formula; symmetry; case; functional; remark; result
the reaction Mo(C6H6)2* → Mo(C6H6)* + C6H6* on Mo(321); -; -; rev-vdW-DF2; "this method puts whole depositions too far uphill; an adsorbate's ring lies on the surface, and has nearly left its metal"; ΔE_rxn (species adsorbed separately) -0.72 eV
wurtzite GaN; P63mc; Sn on Ga's site next to interstitial H, net spin 1 μB at charge +1 and 0 μB at charge 0, in a metastable form at charge 0; HSE06 + one-dimensional multiphonon theory; "one charge is never the lowest (negative U); near or past the s-wave limit, so it only shows fast capture; such values missed their lab check badly, and real capture can be far faster"; "electron capture cross-section σ_n at room temperature via direct multiphonon emission, defect charge q = +1 before capture 4.3e-13 cm²; electron capture cross-section σ_n at 150 K via direct multiphonon emission, defect charge q = +1 before capture 7.3e-13 cm²; electron capture cross-section σ_n at 450 K via direct multiphonon emission, defect charge q = +1 before capture 3.2e-13 cm²; electron capture coefficient C_n at room temperature by direct multiphonon capture, initial charge state +1 1.1e-05 cm³/s; thermal activation energy of σ_n near 300 K, electron capture at q = +1 -0.02 eV"